Within LAK on r2SCAN geometries, an O atom (bonded to 4 In at 2.15 to 2.35 Å) in a-InGaZnO4 (cooling rate 3 K/ps) (pristine, quenched model 5) (remark: such values missed their lab check; a learned potential made the glass) is found to have a ¹⁷O QCC (C_Q) of 2.74 MHz.
An O atom (bonded to 4 In at 2.13 to 2.27 Å) in amorphous 4:1:1 indium-gallium-zinc oxide (pristine, quenched model 1) was studied in DFT-r2SCAN (remark: such values missed their lab check; a learned potential made the glass), where its ¹⁷O QCC (C_Q) equals -2.09 MHz and its quadrupolar asymmetry equals 0.09.
An O atom (bonded to 1 In, 1 Ga and 2 Zn; 3.06 Å from the defect) at interstitial H (charge -1; as H on metal; nearest metals Ga at 1.5 Å, Zn at 2.6 Å, Ga at 3.0 Å, Ga at 3.0 Å and Ga at 3.1 Å) in amorphous 1:3:2 indium-gallium-zinc oxide was studied in HSE06 on r2SCAN geometries (remark: such values missed their lab check; a learned potential made the glass; usually not the lowest form at this charge; the sign means little, as η is near 1), where its ¹⁷O QCC (C_Q) equals -2.61 MHz.
Within LAK on r2SCAN geometries, an O atom (bonded to 1 In, 1 Ga and 2 Zn; 3.04 Å from the defect) at an O vacancy (charge 0; the missing O was bonded to 1 Ga and 2 Zn; nearest metals Ga at 1.5 Å, Zn at 1.6 Å, Zn at 1.7 Å, Zn at 3.2 Å and Ga at 3.3 Å) in amorphous 1:1:2 indium-gallium-zinc oxide (remark: such values missed their lab check; a learned potential made the glass) is found to have a ¹⁷O QCC (C_Q) of 2.91 MHz.